First-principles data

* Cu substituting for Ni at the coincidence interface of NiAl(110) with Ru(0001), one solute atom per 0.93 nm², matched at 8:15 surface cells, rotated by 30°, Ru strained by -0.2% and -2.2%: RPBE (remark: the same calculation in r2SCAN missed its lab check; an idealized interface, with no sites tried inside the Ru; the conductor would break within itself first) Rice-Wang embrittlement energy per solute atom, signed negative for embrittlers and positive for cohesion enhancers, solute ending up on the NiAl fracture surface -0.02 eV
* the reaction O2* → 2 O* on Al-terminated NiAl(100): optB88-vdW//rev-vdW-DF2 (remark: the same calculation in rev-vdW-DF2 missed its lab check; the path may rise further; it probably has a faster way to split; only an estimate, as no saddle converged) barrier height from the adsorbed reactant to the transition state 0.02 eV, ETS − E(gas-phase reactant) -4.06 eV
* gamma-indium monoselenide (space group R3m, No. 160), Pt at an interstitial site: HSE06 distance between Pt and its nearest neighbor In in the 0 charge state 2.63 angstrom
* cubic yttria, N-for-O substitution neighboring a N-for-O substitution, charge +2, spin 1, about C2 symmetry, nucleus: Y with 4 O at 2.18 to 2.21 Å and 2 N at 2.36 Å, 2.36 Å from the atom with the most spin: HSE06 (remark: the isotropic part lacks core polarization) smallest-magnitude principal component of A(⁸⁹Y) 1.89 MHz, yttrium-89 principal hyperfine coupling of intermediate magnitude 11.3 MHz, ⁸⁹Y hyperfine A-tensor eigenvalue of largest magnitude 12.2 MHz
* AlHCl2* → AlHCl* + Cl* on Al/Cu-terminated θ-CuAl2(101): harmonic transition-state theory on r²SCAN+rVV10//rev-vdW-DF2 (remark: the same calculation in rev-vdW-DF2 missed its lab check on barriers) lg(k_fwd/s⁻¹) at 200 °C 12.8, lg(k_fwd/s⁻¹) at 300 °C 12.9, lg(k_fwd/s⁻¹) at 400 °C 13.0, log10 kb (s⁻¹ per site, unit coverages) at 300 °C 10.9, base-10 logarithm of the reactive sticking coefficient at 300 °C 0.0
* adsorbate-free Ru (0001) facet, C atom (in C14H18Ru; bonded to 2 H and 2 C; one of 2 alike) of reacted Ru(EtCp)2 (rearranged), θ = 0.99 nm⁻²: r²SCAN ΔSCF on r²SCAN+rVV10 geometries (remark: not checked against measurements; other products may be lower) initial-state part of the C 1s shift (relative to C bonded to 2 H and 2 C in gaseous Ru(EtCp)2, after adding the adsorbate-free surface's work function) 1.61 eV
* quartz (silicon dioxide) (space group P3221, No. 154), S-for-O substitution neighboring an As-for-Si substitution, charge 0, spin 1/2, about C1 symmetry, nucleus: As with 3 O at 1.75 to 1.79 Å and 1 S at 2.34 Å, part of the defect, 2.34 Å from the atom with the most spin: HSE06 (remark: the isotropic part lacks core polarization; in a test radical the isotropic part was over 25% off the all-electron value) isotropic hyperfine coupling to arsenic-75 3348 MHz, ⁷⁵As anisotropic hyperfine constant b (A∥ = a + 2b) 65.2 MHz
* Sn-doped polar orthorhombic Hf0.5Zr0.5O2 (Pca2₁) with Sn on 6.25% of cation sites, (111) thin film, in-plane biaxial strain 0%, one Hf15Zr15Sn2O64 quasirandom supercell, homogeneous ferroelectric switching along the Pbcm path in which O²⁻ penetrates the cation planes: PBEsol (remark: the same calculation in r2SCAN+rVV10 missed its lab check; real films switch at far lower fields) Ec,int from the path's maximum slope, forward direction 15.6 MV/cm, homogeneous-switching coercive field from the path's steepest slope, backward 16.1 MV/cm